α-Al2O3 (R-3c, rhombohedral), osmium-for-aluminum substitution (Os_Al), charge 0, spin 1/2, about C3 symmetry, nucleus: Os with 6 O at 2.02 to 2.04 Å, part of the defect and with the most spin | PBEsol on HSE06 geometries (remark: transition-metal guests' couplings missed their lab check; the orbital term is left out, and may be large; the isotropic part lacks core polarization) | axial ¹⁸⁹Os hyperfine coupling b (A∥ = a + 2b) 84.5 MHz